First-principles data

interstitial H in amorphous In-Sc oxide (In:Sc = 5:1), mean over sites by HSE06 (relaxed in HSE06) (remark: a learned potential made the glass; probably too shallow; leaves out levels buried in the valence band, so may be too shallow) => occupied H single-particle level referenced to the conduction band edge, charge -1 -2.08 eV